First-principles data

PBEsol run on Ag₂In₂Si [Cm, No. 8], external pressure of 4 GPa finished: lattice parameter a = 9.483 Å, b lattice parameter = 4.129 Å, lattice parameter c = 6.661 Å, density = 8.551 g/cm3, mean nearest-neighbour (NN) spacing = 2.851 Å, smallest first-neighbour distance of indium = 2.878 Å
LDA run on TlGaF4 [I-4m2] (remark: without LO-TO splitting) finished: highest optical phonon frequency at Γ = 602 1/cm
MACE-MPA-0 (machine-learned potential) run on Li₂ScTaIr₄ [R-3m, No. 166] finished: stiffness matrix element C44 = 70.34 GPa
PBEsol run on WZrS₄, 2D form finished: E_f = -1.01 eV atom⁻¹
optB88-vdW run on SrCN2 [R-3m], on the lattice of CaCN2 finished: calculated minimum vertical band gap = 4.077 eV
PBEsol+D3(BJ) run on ordered GaSe₀.₅S₀.₅ [P6₃mc, No. 186], (0001)-plane biaxial strain: -1.5% (remark: doubtful) finished: electron effective mass = 0.48 mₑ
PBE run on Ta3SbS10 [Pm] (remark: doubtful: the gap is so narrow that the bands may be inverted) finished: orientationally averaged effective hole mass (harmonic average) = 0.871 mₑ
GFN1-xTB (tight binding) run on Al₃P₂As [Pmm2, No. 25], sheared by +3.6% between the [001] and [100] axes finished: lowest zone-centre optic mode frequency (negative when imaginary) = 63.09 1/cm
PET-OMat-S (machine-learned potential) run on Ti₂W₂AlC₃ [P3m1, No. 156] finished: G_H = 136.6 GPa, isotropic Young's modulus in the Voigt–Reuss–Hill (VRH) scheme = 336.6 GPa, stiffness matrix element C11 = 396.6 GPa, stiffness matrix element C12 = 123.1 GPa, stiffness matrix element C13 = 122.2 GPa, stiffness matrix element C33 = 357.6 GPa
PBEsol run on NaH₂AlCO₅ [Imma, No. 74], uniaxial strain ε = +1% along [001] finished: longest Na bond length in the first coordination shell = 2.449 Å, strain averaged over the two transverse directions = -0.367 %
vdW-DF2 run on ordered In₀.₅Sc₀.₅N [P3m1, No. 156] finished: orientationally averaged effective hole mass (harmonic average) = 0.444 mₑ
MACE-MPA-0 (machine-learned potential) run on SrCaNb₂O₆ [P4/mmm, No. 123] finished: E_f = -2.86 eV atom⁻¹
r2SCAN run on ZnIn2SnO6 [P-6m2] finished: lattice parameter a = 3.523 Å, lattice parameter c = 11.86 Å, density = 6.637 g/cm3, mean nearest-neighbour (NN) spacing = 2.040 Å, smallest first-neighbour distance of zinc = 2.034 Å, longest Zn bond length in the first coordination shell = 2.071 Å
PBE run on Ga2AsSb [Pmm2], -1% biaxial strain in the (001) plane finished: E_strained − E_unstrained = 1.577 meV per atom, average in-plane stress (tensile positive) = -0.910 GPa
MACE-MPA-0 (machine-learned potential) run on HfCoNi2Si4 [Pm] finished: E_f = -0.47 eV atom⁻¹
MACE-MPA-0 (machine-learned potential) run on TiMoRh₃Co₃ [P-4m2, No. 115] finished: atomic volume = 13.2 Å³ per atom